Computed values

With EAM (force field), we obtain for Pt2Co3NiCu6 [Cm] a volume per atom of 11.6 A^3/atom. Calculations on rhenium substituting for platinum in PtTe [R3̄m] (1 of 14 replaced) with DFT (r2SCAN) yield an electronic density of states near the Fermi level (within about 0.4 eV) of 0.454 states/eV per atom.